DFT results

rhombohedral CGe8Si [R3m, No. 160] by v2-sregTM (remark: doubtful: the k-mesh, or the interpolation on it, may be too coarse) → electronic density of states near the Fermi level (within about 0.2 eV) 0.064 states/eV per atom
LuFeSi [Cmcm] by DFT (LDA) → electronic density of states near the Fermi level (within about 0.2 eV) 0.892 states/eV per atom, spin polarization near E_F -28.93 %, largest local spin magnetic moment μ_spin 0.778 Bohr magnetons
tetragonal BLa2Pd4Pt2 [I4/mmm, No. 139], (001)-plane biaxial strain: +2%, cell clamped out of plane by OFR2 → electronic density of states near the Fermi level (within about 0.2 eV) 0.460 states/eV per atom
tetragonal Ga2HfIr2Mg2Zr [P-4m2, No. 115] by optB88-vdW → electronic density of states near the Fermi level (within about 0.2 eV) 0.438 states/eV per atom
Zr3Pt2Si4 [C2/m] by DFT-HSE06 → electronic density of states near the Fermi level (within about 0.2 eV) 0.191 states/eV per atom
tetragonal Li2Pd5Sb [I4/mmm, No. 139] by vdW-DF-cx → electronic density of states near the Fermi level (within about 0.2 eV) 0.415 states/eV per atom
hexagonal Pd2Si [P63/mmc, No. 194], at 15 GPa by DFT-r2SCAN → electronic density of states near the Fermi level (within about 0.2 eV) 0.383 states/eV per atom
tetragonal CNTiZr [P4mm, No. 99] by DFT-r2SCAN → electronic density of states near the Fermi level (within about 0.2 eV) 0.244 states/eV per atom
tetragonal CrPd3 [I4/mmm, No. 139], at 5 GPa by DFT-PBEsol → electronic density of states near the Fermi level (within about 0.2 eV) 1.242 states/eV per atom, spin polarization near E_F 55.87 %, largest local spin magnetic moment μ_spin 2.555 Bohr magnetons
trigonal Co5NiPd4 [P3m1, No. 156], ε = +2% along [1-100], all other strain components zero by DFT-r2SCAN → electronic density of states near the Fermi level (within about 0.2 eV) 0.857 states/eV per atom, spin polarization near E_F -69.17 %, largest local spin magnetic moment μ_spin 2.134 Bohr magnetons
tetragonal Cu8Mg [I4/mmm, No. 139], keeping the MgZn8 lattice by DFT-r2SCAN → electronic density of states near the Fermi level (within about 0.2 eV) 0.333 states/eV per atom
cubic CCo6Hf2 [Fm-3m, No. 225], FM state by DFT (LDA) → electronic density of states near the Fermi level (within about 0.2 eV) 0.700 states/eV per atom, spin polarization near E_F -12.04 %, largest local spin magnetic moment μ_spin 0.319 Bohr magnetons
trigonal C5Nb2Si2V [P3m1, No. 156] by DFT (LDA) → electronic density of states near the Fermi level (within about 0.2 eV) 0.519 states/eV per atom
orthorhombic AlCuNi [Imma, No. 74], at 4.5 GPa by DFT-r2SCAN → electronic density of states near the Fermi level (within about 0.2 eV) 0.472 states/eV per atom
cubic FeLa2ScSe6 [Fm-3m, No. 225] by DFT-PBEsol → electronic density of states near the Fermi level (within about 0.2 eV) 0.569 states/eV per atom, spin polarization near E_F -83.36 %
CsCl-type CoSi [Pm-3m, No. 221], -0.8% uniaxial strain parallel to [001] by DFT-PBEsol → electronic density of states near the Fermi level (within about 0.2 eV) 0.884 states/eV per atom, Fermi velocity averaged over the Fermi surface 2.479 10⁵ m/s, spin polarization near E_F -52.78 %, largest local spin magnetic moment μ_spin 0.471 Bohr magnetons, strain energy per atom -0.360 meV per atom, applied uniaxial stress (σ > 0 for tension) 0.474 GPa